Computed values

* MoSi2 (space group I4/mmm, No. 139), decohesion at a (001) layer of silicon atoms substituting for molybdenum, C11b structure, 2.44 Si per nm² or 1 per 4 primitive cells of the plane, neutral cell, cut between atomic planes 1.33 Å apart, with Si outermost on both sides, with Si in the crystal before cleaving: r2SCAN Bader charge of Si 0.14 e, shortest Si-Si distance 2.611 Å, expansion normal to the sheet -0.01 Å
* diamond-cubic Ge, (Si_Ge + Ga_Ge) complex, at the measured lattice, charge -1, atom: Si with 1 Ga at 2.38 Å and 3 Ge at 2.40 Å, part of the defect: r2SCAN Bader charge of Si (ground state) 0.26 e
* 4H-SiC, (Sc_Si + O_C) complex, 4H host, complex of charge +1 spanning the C site (4 Si atoms 1.88–1.90 Å away) and the Si site (4 C atoms 1.88–1.89 Å away): r2SCAN Bader charge of Si (mean over 2 atoms 3.3 Å from the defect's centre) 2.74 e, Bader charge of C (mean over 2 atoms 3.5 Å from the defect's centre) -2.74 e, Bader charge of C (mean over 2 atoms 3.7 Å from the defect's centre) -2.74 e
* hydroxylated m-ZrO2(-111) at a bridging OH coverage of 4.5 nm⁻², Si atom (bonded to O and 3 C) of intact adsorbed SiMe3(OEt), surface coverage 0.75 nm⁻²: r2SCAN on r2SCAN+rVV10 geometries (remark: a bond of the surface opens) Bader charge of Si (ground state) 2.89 e, Bader charge of Si (with the core hole, counting its charge) 2.13 e, adsorbate's gain of Bader electrons with the core hole (which overstates the charge transfer) 0.11
* zircon (ZrSiO4), (H_i + F_O) complex, charge 0, atom: Si with 1 H at 1.45 Å, 3 O at 1.64 to 1.65 Å and 1 F at 2.12 Å, 1.5 Å from the defect: r2SCAN Bader charge of Si (ground state) 3.08 e, change in the Bader charge of Si (from the perfect crystal) -0.11 e
* clean Si(100)-p(2×2) with buckled dimers, surface Si atom (bonded to 3 Si, and to Si of the adsorbate; 0.4 Å below the adsorbate-free surface's top heavy atom) beside intact adsorbed SiH2(NEt2)2, surface coverage 0.42 nm⁻²: r2SCAN on r2SCAN+rVV10 geometries (remark: partly dissociated, with a bond stretched by over 18%; at best metastable, as a reacted form is lower) Bader charge of Si (ground state) -0.11 e, Bader charge of Si (with the core hole, counting its charge) -1.46 e
* bare Si0.5Ge0.5(100), with buckled dimers (p(2×2)), surface Si atom (bonded to Si and 2 Ge, and to Cl of the adsorbate; 0.7 Å below the adsorbate-free surface's top heavy atom) beside intact adsorbed MoO2Cl2, coverage 0.82 per nm²: r2SCAN on r2SCAN+rVV10 geometries (remark: one random arrangement of the alloy; at best metastable, as a reacted form is lower) Bader charge of Si (ground state) 0.40 e, Bader charge of Si (with the core hole, counting its charge) -0.36 e
* α-quartz SiO2(0001) with 9.7 geminal silanols per nm², Si atom (in Cl5Si2; bonded to 3 Cl and Si) of the adsorbed product of the step O-H* + Si2Cl6 → O-Si(SiCl3)Cl2* + HCl (SiCl3 = trichlorosilyl), coverage 0.70 per nm²: r2SCAN on r2SCAN+rVV10 geometries (remark: the product may have lower forms) Bader charge of Si (ground state) 2.10 e, Bader charge of Si (with the core hole, counting its charge) 1.37 e, adsorbate's gain of Bader electrons with the core hole (which overstates the charge transfer) 0.08
* Si substituting for Hf in amorphous Hf41Si11N48, site-averaged: r2SCAN (remark: a learned potential made the glass) Bader charge of Si 2.19 e, Bader volume of Si 8.1 Å³, magnetic moment of Si 0 μB, distance from Si to its nearest atom 1.76 Å
* hydroxylated wurtzite ZnO(0001), with 5.6 bridging OH per nm², Si atom (in Cl5Si2; bonded to 2 Cl and Si, and to O of the surface) of reacted Si2Cl6 (split into Cl5Si2 (on O) and Cl (on Zn)), coverage 0.92 per nm²: r2SCAN on r2SCAN+rVV10 geometries (remark: the slab has an unscreened polarization field; other products may be lower) Bader charge of Si (ground state) 2.56 e, Bader charge of Si (with the core hole, counting its charge) 1.68 e, adsorbate's gain of Bader electrons with the core hole (which overstates the charge transfer) 0.32
* monoclinic HfO2, (Sr_Hf + Si_Hf) complex, charge -2, atom: Si with 4 O at 1.62 to 1.71 Å, part of the defect: r2SCAN Bader charge of Si (ground state) 3.16 e
* structurally distorted (100)-oriented cubic TaN with a bare surface, Si atom (bonded to 4 O, and to N of the surface) of intact adsorbed Si(OEt)4, surface coverage 0.65 nm⁻²: r2SCAN on r2SCAN+rVV10 geometries (remark: the thin slab distorts; the surface is metastable, as it has a lower form) Bader charge of Si (ground state) 3.13 e
* beta-Si3N4 (0001) (clean surface), surface Si atom (bonded to 3 N, and to As of the adsorbate; 0.3 Å below the adsorbate-free surface's top heavy atom) beside intact adsorbed AsH3, surface coverage 0.67 nm⁻²: r2SCAN on r2SCAN+rVV10 geometries (remark: the surface is metastable, as it has a lower form; at best metastable, as a reacted form is lower) Bader charge of Si (ground state) 2.89 e, Bader charge of Si (with the core hole, counting its charge) 2.48 e
* clean C54-TiSi2(001), Si atom (bonded to O and 3 C) of intact adsorbed SiMe3(OMe), surface coverage 0.64 nm⁻²: r2SCAN on r2SCAN+rVV10 geometries (remark: the thin slab distorts; the surface is metastable, as it has a lower form; at best metastable, as a reacted form is lower; a bond of the surface opens; the hole is probably overscreened in this small cell) Bader charge of Si (with the core hole, counting its charge) 2.13 e, adsorbate's gain of Bader electrons with the core hole (which overstates the charge transfer) 0.35
* bare NiSi(010), in the setting Pnma, whose b is the shortest axis, surface Si atom (bonded to 4 Ni, and to F of the adsorbate; 0.1 Å below the adsorbate-free surface's top heavy atom) beside intact adsorbed TaF5, coverage 0.89 per nm²: r2SCAN on r2SCAN+rVV10 geometries (remark: the thin slab distorts; the surface is metastable, as it has a lower form; partly dissociated, with a bond stretched by over 18%; at best metastable, as a reacted form is lower) Bader charge of Si (ground state) 0.98 e, Bader charge of Si (with the core hole, counting its charge) 0.33 e
* HfSiO4 (space group I4_1/amd, No. 141), (H_i + Si_Hf) complex, net charge +1 e: r2SCAN Bader charge of Si (one atom 1.3 Å from the defect's centre) 3.20 e, Bader charge of O (one atom 1.6 Å from the defect's centre) -1.59 e, Bader charge of O (one atom 1.7 Å from the defect's centre) -1.50 e, Bader charge of O (one atom 2.1 Å from the defect's centre, the lower in value of 2 sorts there) -1.55 e, Bader charge of O (one atom 2.1 Å from the defect's centre, the higher in value of 2 sorts there) -1.49 e, Bader charge of O (one atom 2.3 Å from the defect's centre) -1.59 e
* cubic Y2O3 (space group Ia-3), Si on Y's site next to a vacancy of O, charge +3, on the Y site with 6 O at 2.25 to 2.33 Å, atom: Si with 4 O at 1.67 to 1.69 Å, part of the defect: r2SCAN Bader charge of Si (ground state) 3.16 e